* Bi2TeS2 (R-3m), temperature: 600, bands: hse06, carriers: electrons, doping: 19: AMSET without the carriers' screening of phonons (r²SCAN's bands fitted to HSE06's, without spin-orbit coupling) rate at which polar phonons scatter electrons in the pure crystal at 600 K 121.0 per ps, Seebeck coefficient with 10¹⁹ electrons per cm³ at 600 K by AMSET -379 μV/K
* Ho4MgS7 (Cm): the Bethe-Salpeter equation for an X-ray absorption spectrum (on r²SCAN's bands) (remark: at one of S's 7 sites) cross-section at the first peak of the S K edge by the Bethe-Salpeter equation 0.18 Mb
* CdIrY4 (F-43m, cubic): DFT (r2SCAN) formation energy -0.55 eV per atom
* MnCr2Se2S2 (F-43m): hybrid DFT (HSE06) theoretical least direct gap 2.03 eV
* FeCd2SbO6 (R3, rhombohedral): DFT (r2SCAN) bulk modulus 157 GPa
* CuSc2Se (Cmcm, orthorhombic): Boltzmann equation in the hybrid HSE06 (remark: without scattering by electrons; metallic, and in good metals electrons carry most of the heat; the lattice part leaves out scattering by electrons, so may be too high) ratio of the lattice thermal conductivity in HSE06 at 300 K in the best direction to that in the worst 3.52, lattice thermal conductivity in HSE06 at 300 K in the worst direction 2.64 W/(m K), mean lattice thermal conductivity at 300 K by the Boltzmann equation in HSE06 6.70 W/(m K)
* Zr2As3Se (P4mm, tetragonal): DFT (r2SCAN) shear modulus 64 GPa, Young's modulus 163 GPa
* ErCu4Cd (F-43m): r²SCAN, for the best-conducting or the mean polarisation (remark: above a zero of ε1 at 1.04 eV that is too damped to count) energy of the lowest plasmon for the best-conducting or the mean polarisation 10.00 eV